Compound	Space group	Case	expt.	Theory	Remark	Result
Mn₂Al(107)	I4/mmm	-	-	r2SCAN	-	vacuum work function 4.1 eV
CdAlSbSe	R3m	-	-	r2SCAN+rVV10	-	crystallographic density Dx 4.93 g cm⁻³; formation energy with respect to competing phases -15 meV per atom; cohesive energy per atom 3.16 eV per atom
Al₈GeO₁₄	Pmc2₁	-	-	HSE06	-	calculated band-gap energy 3.9 eV
Hf₅ZrC₄	C2/m	-	-	r2SCAN	-	E_form -0.9 eV per atom
Aurivillius-phase CaBi₂Ta₂O₉	Cmc2₁	-	-	HSE06	-	calculated Eg^dir 4.33 eV
tetragonal Sr₂MgWO₆	-	gap: own, wavelength: 532, thickness: 500	-	an independent-particle absorption spectrum (r2SCAN, shifted to HSE06's gap)	-	calculated optical absorption edge minus bandgap 0.24 eV; refractive index at 532 nm 2.10; Δn(532 nm) 0.008
CuGa₃As₂Te₂	P4̄m2	-	-	r2SCAN+rVV10	-	r2SCAN-BTE κl ∥ a at room temperature 15.66 W/m-K; phonon thermal conductivity along b at room temperature from r²SCAN Boltzmann transport calculations 15.66 W/m-K; lattice thermal conductivity along [001] at room temperature obtained by solving the BTE with r2SCAN force constants 9.88 W/m-K; phonon MFP at 50% of cumulative κL at room temperature from the Boltzmann transport equation with r2SCAN 95.5 nm; isotope-pure κph at room temperature, averaged over directions (BTE, r2SCAN) 14.10 W/m-K; four-phonon scattering rate of heat-carrying phonons normalized to their total rate at room temperature (Boltzmann equation, r2SCAN functional) 12.3 %
YAlGeO₅	Pbam	temperature: 300	-	HSE06	-	κL along c at room temperature (HSE06, phonon BTE) 11.33 W/m-K
Nd₂O₂Te	I4/mmm	-	-	HSE06	-	crystallographic density Dx 7.01 g cm⁻³; formation energy with respect to competing phases -167 meV per atom
Ga4GeSb2Te	I-42m	temperature: 600, bands: hse06, carriers: electrons, doping: 19	-	strained cells' stresses (r2SCAN+rVV10)	-	longitudinal modulus M passed to AMSET 101 GPa
FeSi-type OsSi	P213	-	-	r2SCAN, quasi-harmonic to first order	-	direction-averaged linear expansion coefficient αL(300 K) computed with the r2SCAN functional 4.3 ppm/°C; linear thermal expansivity α averaged from 300 K to 1000 K using the r2SCAN meta-GGA 4.7 ppm/°C; r2SCAN Grüneisen parameter γ at room temperature 1.08; thermal pressure coefficient αK_T at room temperature calculated with r²SCAN 2.86 MPa/K
PSe₂(111̄)	P2₁	-	-	r2SCAN+rVV10	-	E_surf 0.2 J/m2
half-Heusler TiPdSn	-	-	-	Boltzmann equation in r2SCAN	-	Wigner coherence term as a fraction of the total lattice thermal conductivity at room temperature (r2SCAN, Boltzmann transport) 0.49 %; lattice thermal conductivity anisotropy ratio κ_max/κ_min at room temperature (BTE, r2SCAN) 1.00; r2SCAN BTE phonon thermal conductivity κph in the direction of poorest heat conduction at room temperature 14.55 W/m-K; average relative linewidth ⟨Γ/ω⟩ at room temperature from the r2SCAN phonon Boltzmann equation 0.57 %; direction-averaged lattice contribution to the thermal conductivity at room temperature from Boltzmann transport theory at the r2SCAN level 14.55 W/m-K; direction-averaged κL (r2SCAN, 300 K, 20 nm grains) 3.35 W/m-K
Sc₈ZrN₆	R3̄	-	-	r2SCAN	-	resistivity ρ at 300 K 24 micro-ohm cm
orthorhombic NiSi	Pnma	wavelength: 555, thickness: 10	-	PBEsol, for the best-conducting or the mean polarisation	above a zero of ε1 at 1.23 eV that is too damped to count	energy of the lowest-lying plasmon mode for the most conducting or the mean polarization 20.05 eV
orthorhombic Ca₂Sn	-	-	band gap = 0.9 eV (PbCl2 type)	HSE06	-	calculated band-gap energy 0.4 eV